Task: estimate the r2SCAN result for a disordered solid solution of Sc0.75Mg0.25Ni2Sn [Fm-3m, cubic].
Answer: ⟨dNN(Sc–Ni)⟩ 2.68 Å and ⟨dNN(Mg–Ni)⟩ 2.68 Å

Task: estimate the r2SCAN on a learned potential's paths result for V_Ba migration in BaY2O4 (barium yttrium oxide) [Pnma, orthorhombic] (ion charge: 2, path: the easiest).
Answer: E_mig 0.80 eV

Q: What does r2SCAN give for the (10-10) surface plane of MgZr3C2 [P6_3/mmc, hexagonal] (terminated by 0.5 Mg (out of MgZr), with Zr (out of ZrC), C (out of ZrC), Mg0.5Zr (out of MgZr) and ZrC beneath)?
A: The WF is 3.28 eV.

Q: What does r2SCAN give for the (110) surface plane of Mn2Ga5 [P4/mbm, tetragonal] (MnGa2-terminated, with 2 Ga beneath)?
A: The local magnetic moment of the topmost Mn atoms is 3.74 μB.